Computed values

| Formula | Space group | Case | Functional | Remark | Result |
|---|---|---|---|---|---|
| SiC | Imm2 | -4.5% biaxial strain in the (001) plane | PET-OMat-S (machine-learned potential) | - | energy relative to the unstrained cell 55.90 meV/atom; mean in-plane stress, positive in tension -18.32 GPa |
| Ge4ScBi3Te10 | #6 | -0.75% (001) biaxial strain | r2SCAN meta-GGA | doubtful | energy relative to the unstrained cell 1.183 meV/atom |
| Sn2Ge2STe3 | #8 | biaxially strained by +2% in the (010) plane, cell otherwise fixed | DFT (PBE) | - | energy relative to the unstrained cell 4.766 meV/atom; mean in-plane stress, positive in tension 1.331 GPa |
| WMoSe3Te | - | sheet, -0.75% uniaxial strain along a shortest lattice vector | DFT (PBEsol) | - | energy relative to the unstrained cell 0.726 meV/atom; uniaxial stress, positive in tension -0.872 N/m |
| BaNiS2 | P4/nmm | -2% uniaxial strain along [110] | PET-MAD-S 1.6 (machine-learned potential) | - | energy relative to the unstrained cell 4.060 meV/atom; uniaxial stress, positive in tension -3.070 GPa |
| CdZnTe2 | #31 | +2% (001) biaxial strain | MACE-MPA-0 (machine-learned potential) | - | energy relative to the unstrained cell 6.423 meV/atom; mean in-plane stress, positive in tension 1.508 GPa |
| InGa3Te2Se2 | #156 | biaxially strained by -2.4% in the (0001) plane, cell otherwise fixed | vdW-DF-cx | - | energy relative to the unstrained cell 10.60 meV/atom; mean in-plane stress, positive in tension -2.595 GPa |
| CeTe3 | - | two-dimensional structure, biaxial strain ε∥ = +1% | SevenNet-l3i5 (machine-learned potential) | - | energy relative to the unstrained cell 2.384 meV/atom; mean in-plane stress, positive in tension 1.524 N/m |
| HfNI | - | two-dimensional structure, biaxial strain ε∥ = -1% | DFT (PBEsol) | - | energy relative to the unstrained cell 3.469 meV/atom; mean in-plane stress, positive in tension -2.697 N/m |
| NiAs-type CrSb | P63/mmc | +3.6% biaxial strain in the (10-10) plane, other dimensions held | PET-OMat-S (machine-learned potential) | - | energy relative to the unstrained cell 26.48 meV/atom; mean in-plane stress, positive in tension 5.116 GPa |
| MgZnO2 | #123 | biaxially strained by -2.25% in the (100) plane, cell otherwise fixed | DFT (PBE) | - | energy relative to the unstrained cell 13.32 meV/atom; mean in-plane stress, positive in tension -9.665 GPa |
| Bi2Te2S | #166 | +1.2% (0001) biaxial strain | PBEsol+D3(BJ) | - | energy relative to the unstrained cell 1.944 meV/atom; mean in-plane stress, positive in tension 0.882 GPa |
| RuFeTe4 | #10 | -1% uniaxial strain parallel to [010] | DFT-LDA | - | energy relative to the unstrained cell 1.159 meV/atom; uniaxial stress, positive in tension -1.749 GPa |
| TiMoCN | #156 | biaxially strained by -3.6% in the (10-10) plane, cell otherwise fixed | PET-OMAD-S (machine-learned potential) | - | energy relative to the unstrained cell 64.87 meV/atom; mean in-plane stress, positive in tension -31.47 GPa |
| Pb2HfTiO6 | #99 | -0.75% (100) biaxial strain | MACE-MPA-0 (machine-learned potential) | - | energy relative to the unstrained cell 1.015 meV/atom; mean in-plane stress, positive in tension -1.576 GPa |
| HfZrS2Se2 | #6 | +0.8% uniaxial strain parallel to [010] | PBE+D3(BJ) | - | energy relative to the unstrained cell 0.521 meV/atom; uniaxial stress, positive in tension 0.964 GPa |
| Ba2TiSnO6 | #123 | -1.2% uniaxial strain parallel to [001] | r2SCAN meta-GGA | - | energy relative to the unstrained cell 1.585 meV/atom; uniaxial stress, positive in tension -3.195 GPa |
| ScTaO4 | P21 | +4.5% biaxial strain in the (100) plane | SevenNet-0 (machine-learned potential) | - | energy relative to the unstrained cell 44.88 meV/atom; mean in-plane stress, positive in tension 12.56 GPa |
| wurtzite CdS | #186 | -0.8% uniaxial strain parallel to [11-20] | WC | - | energy relative to the unstrained cell 0.241 meV/atom; uniaxial stress, positive in tension -0.394 GPa |
| Al4TeSe2S | #156 | +2.25% shear deformation between [1-100] and [11-20] | PET-MAD-S 1.6+D3(BJ) (machine-learned potential) | - | energy relative to the unstrained cell 1.217 meV/atom; shear stress 0.721 GPa |
| BaPbSn2O6 | #123 | +1.6% (001) biaxial strain | SevenNet-0 (machine-learned potential) | - | energy relative to the unstrained cell 6.427 meV/atom; mean in-plane stress, positive in tension 4.340 GPa |
| SnSiO4 | P2 | +1.6% biaxial strain in the (100) plane, other dimensions held | PBE+D3(BJ) | - | energy relative to the unstrained cell 1.664 meV/atom; mean in-plane stress, positive in tension 1.183 GPa |
| W5Ge3Si7 | #42 | -1% uniaxial strain parallel to [100] | PET-MAD-S 1.6 (machine-learned potential) | - | energy relative to the unstrained cell 1.851 meV/atom; uniaxial stress, positive in tension -4.290 GPa |
| Ti4Co5Pt | #123 | +1% (001) biaxial strain | DFT (PBE) | doubtful | energy relative to the unstrained cell 2.240 meV/atom |
| SnSi5 | P3m1 | +1% biaxial strain in the (0001) plane | PET-MAD-S 1.6 (machine-learned potential) | - | energy relative to the unstrained cell 2.278 meV/atom; mean in-plane stress, positive in tension 1.612 GPa |
| Cs2AgTaS4 | #70 | +1.5% uniaxial strain parallel to [100] | PET-OMAD-S (machine-learned potential) | - | energy relative to the unstrained cell 1.206 meV/atom; uniaxial stress, positive in tension 0.818 GPa |
| InGa3Al2P2As4 | #1 | -1% uniaxial strain parallel to [100] | PET-OMat-S (machine-learned potential) | - | energy relative to the unstrained cell 0.805 meV/atom; uniaxial stress, positive in tension -1.040 GPa |
| GaAlSb2 | R3m | +1.2% biaxial strain in the (0001) plane | PET-OMAD-S (machine-learned potential) | - | energy relative to the unstrained cell 2.752 meV/atom; mean in-plane stress, positive in tension 1.250 GPa |
| TiVCN | P4/mmm | +1% uniaxial strain along [001] | GFN1-xTB (tight binding) | - | energy relative to the unstrained cell 1.094 meV/atom; uniaxial stress, positive in tension 3.398 GPa |
| Cu2CoSiS4 | I-42m | +0.8% biaxial strain in the (001) plane | SevenNet-0 (machine-learned potential) | - | energy relative to the unstrained cell 0.393 meV/atom; mean in-plane stress, positive in tension 0.453 GPa |
| WMo3Te8 | #25 | -1% uniaxial strain parallel to [100] | rev-vdW-DF2 | - | energy relative to the unstrained cell 1.010 meV/atom; uniaxial stress, positive in tension -1.248 GPa |
| Ge3Si3N8 | Pm | +1% uniaxial strain along [100] | DFT (PBE) | - | energy relative to the unstrained cell 0.877 meV/atom; uniaxial stress, positive in tension 2.527 GPa |